Computed values

Compound & Symmetry & Case & Theory & Remark & Net magnetic moment [μB/atom] \\
\hline
Sr2RuZnO6 & C2/m & - & r2SCAN meta-GGA & - & 0.20 \\
Co$_3$Ru$_2$Cu$_2$ & #12 & lattice parameters set to Co$_3$Ni$_2$Cu$_2$ values & HSE03 & - & 1.03 \\
CeGa & #63 & - & rMS-RPBEl & - & 0.55 \\
MnRu$_3$Ga$_4$ & #123 & - & rMS-RPBEl & - & 0.35 \\
C$_{16}$H$_{24}$Br$_4$CuN$_2$ & #5 & lattice parameters set to C$_{16}$H$_{24}$Cl$_4$CuN$_2$ values & rVV10 & - & 0.02 \\
Co$_2$NiCu$_3$Sn$_2$ & #6 & under uniaxial strain of +1% in the [001] direction, other dimensions fixed & DFT (PBEsol) & - & 0.24 \\
MnBr2 & C2/m & - & DFT-LDA & - & 0.00 \\
NbCo$_4$Mo & #12 & - & DFT (PBEsol) & - & 0.43 \\
Mn2CoAl3 & P4/mmm & -3% biaxial strain in the (001) plane & DFT (PBEsol) & - & 0.76 \\
MnFeZn4 & Immm & +1.12% shear strain between [100] and [001] & DFT (PBEsol) & - & 0.86 \\
CaRuPb2O6 & R-3 & +4.5% uniaxial strain along [1-100], other dimensions held & r²SCAN+rVV10 & - & 0.20 \\
CeRuBiO & P4/nmm & - & r2SCAN meta-GGA & doubtful: the cell isn't fully relaxed & 0.25 \\